Q: What does r²SCAN+rVV10 give for K$_{2}$TeBr$_{4}$ (space group I4/mmm, No. 139)?
A: The cell volume per atom is 34.4 A^3/atom.

Task: estimate the r²SCAN result for GdAu (space group Cmcm, No. 63).
Answer: ΔH$_{f}$ -0.88 eV atom⁻¹

Task: estimate the r²SCAN result for CaMgP (space group I4/mmm).
Answer: ΔH$_{f}$ -0.99 eV atom⁻¹

Q: What does r²SCAN give for LuNiOsSi$_{2}$ (space group I$\bar{4}$m2, No. 119)?
A: The L* (CIELAB colour) is 78, the a* is -2, the CIE 1976 b* coordinate is 15 and the chroma C* is 15.

Q: What does r²SCAN+U give for ZnNi$_{2}$O$_{4}$ (space group P1, No. 1)?
A: The average Bader volume per Zn atom is 10.1 Å³, the average Bader volume per Ni atom is 7.7 Å³ and the average Bader volume per O atom is 10.9 Å³.

Q: What does r²SCAN give for Mg$_{2}$ZnGa$_{3}$ (space group Fmmm, No. 69)?
A: The theoretical band gap E$_{g}$ is 0.00 eV.

Q: What does r²SCAN give for Mg$_{3}$Ir$_{2}$Ga (space group Fd$\bar{3}$m, No. 227)?
A: The ΔH$_{f}$ is -0.49 eV atom⁻¹.

Task: estimate the r²SCAN result for InV$_{4}$Se$_{8}$ (space group R$\bar{3}$m, No. 166).
Answer: occupied Se 4p band centre relative to E$_{F}$ -3.17 eV

Q: What does r²SCAN+rVV10 give for LaY$_{2}$ScBi$_{4}$ (space group P2/m, No. 10)?
A: The ΔH$_{f}$ is -1.07 eV atom⁻¹.

Q: What does r²SCAN+rVV10 shifted to the HSE06 gap give for C20H18Fe3N4O18 (space group P-1)?
A: The refractive index n at 57° from [010] (λ = 589 nm) is 0.53, the index of refraction at 589 nm along a principal axis tilted 21° from a is 1.67 and the refractive index n for 589 nm light polarised at 35° to the c axis is 2.54.

Task: estimate the r²SCAN result for DyYN$_{2}$ (space group P4/mmm, No. 123).
Answer: in-plane electron effective mass m*$_{ab}$ 0.20 m_e and c-axis electron effective mass 0.21 m_e

Q: What does r²SCAN give for Pt$_{6}$ZnSb (space group P4/mmm, No. 123) (remark: metallic, and in good metals electrons carry most of the heat)?
A: The bulk/shear modulus ratio is 3.38, the speed of longitudinal sound waves is 4.16 km s⁻¹, the transverse sound velocity is 1.92 km s⁻¹, the v$_{m}$ is 2.16 km s⁻¹, the Debye temperature is 257 K and the minimum lattice contribution to the thermal conductivity is 0.71 W/(m K).

Task: estimate the r²SCAN+rVV10 result for ordered W$_{0.75}$Mo$_{0.25}$Te$_{0.5}$Se$_{0.5}$S (space group P3m1, No. 156).
Answer: cell volume per atom 20.4 A^3/atom

Q: What does HSE06 give for LiCe$_{3}$SiS$_{7}$ (space group P6$_{3}$, No. 173)?
A: The theoretical lowest direct bandgap is 2.91 eV.

Task: estimate the r²SCAN result for AlB2-type scandium diboride.
Answer: volume-normalized absorption cross section of a small nanosphere in water (400–700 nm) 13 μm²/μm³ and volume-normalized absorption cross section of a small nanosphere in water (700–1350 nm) 15 μm²/μm³

Q: What does r²SCAN+rVV10 give for Y6AuTe3Se2 (space group No. 12)?
A: The average imaginary part of the interband relative permittivity (800–2500 nm) is 22.

Task: estimate the r²SCAN+rVV10 result for ordered TiTe$_{0.5}$Se$_{1.5}$ (space group Pm, No. 6).
Answer: Im ε$_{inter}$ at ħω = 3 eV 7.7 and Im ε$_{inter}$ at ħω = 5 eV 6.3

Task: estimate the r²SCAN+rVV10 result for Cs$_{2}$OsO$_{2}$Cl$_{4}$ (space group I4/mmm, No. 139).
Answer: ΔH$_{f}$ -1.58 eV atom⁻¹

Q: What does r²SCAN+rVV10 give for Rb$_{3}$Os$_{2}$Br$_{9}$ (space group P6$_{3}$/mmc, No. 194)?
A: The electron density-of-states effective mass is 3.4 m_e, the conduction band effective density of states N$_{c}$ at 300 K is 1.6e+20 cm^-3, the energy separation to the next conduction band is 0.00 eV, the hole mass is 3.8 m_e, the m*$_{DOS}$,h is 5.7 m_e and the effective density of states in the valence band at 300 K is 3.4e+20 cm^-3.

Task: estimate the r²SCAN result for the 99Ru Mössbauer spectrum of Yb2MgRuO6 (space group R-3).
Answer: Ru Mössbauer isomer shift with respect to ruthenium metal -0.04 mm/s, quadrupolar coupling constant at the Ru nucleus -0.65 mm/s, V$_{zz}$ at the Ru nucleus -8.40 ×10²¹ V/m² and η of the EFG at Ru 0.04

Task: estimate the r²SCAN result for Rh$_{2}$SbTe$_{3}$ (space group Pm, No. 6).
Answer: 450 nm reflectance 52 %, 550 nm reflectance 48 %, 633 nm reflectance 47 % and 650 nm reflectance 46 %

Task: estimate the r²SCAN+U result for titanium sesquioxide (space group Cm, No. 8).
Answer: per-atom electron population of the occupied Ti(3d) states 2.1, Ti 3d-band center vs. VBM (occupied states) -3.50 eV, per-atom electron population of the occupied O(2p) states 5.0 and O 2p-band center vs. VBM (occupied states) -5.17 eV

Task: estimate the r²SCAN+rVV10 shifted to the HSE06 gap result for C$_{10}$H$_{14}$N$_{8}$O$_{5}$ (space group Pmmn, No. 59).
Answer: refractive index along the a axis at 589 nm 1.74, refractive index n$_{b}$ at 589 nm 1.70 and refractive index n$_{c}$ at 589 nm 1.66

Task: estimate the r²SCAN result for Mn$_{3}$ZnC$_{2}$ (space group P6$_{3}$/mmc, No. 194).
Answer: hyperbolic bandwidth 0.00 eV and average imaginary part of the interband relative permittivity (800–2500 nm) 34